Crystal  Space group  System  Functional  Remark  Result  measured
Au11Mn3  C2/m  -  MS-PBEl  doubtful: it includes the strain energy of another functional's geometry  formation energy -0.23 eV/atom  -
aluminum arsenate (AlAsO4)  C2221  -1% (001) biaxial strain  HSE06  -  lattice constant a 7.234 Å; lattice constant b 7.242 Å; lattice constant c 7.260 Å; density 2.897 g/cm³; mean distance to the nearest neighbour 1.686 Å; shortest distance from O to its first shell of neighbours 1.674 Å  unstrained AlAsO4 (trigonal, P3121): density = 3.25 g/cm³ (298 K)
AlScLu2O6  C2/m  +1.5% [010] uniaxial strain  r2SCAN  -  lowest optical phonon at the zone centre (negative if imaginary) -56.26 cm⁻¹; mean electronic relative permittivity 4.149; long-wavelength refractive index (mean over directions) 2.037  -
Cs2MgGe  Cmcm  -  MACE-MPA-0 (machine-learned potential)  -  shear modulus (Hill average) 7.12 GPa; Young's modulus (Hill average) 18.01 GPa; Poisson's ratio (Hill average) 0.265; longitudinal speed of sound in a polycrystal 2.566 km/s; transverse speed of sound in a polycrystal 1.452 km/s; elastic Debye temperature 135.6 K  -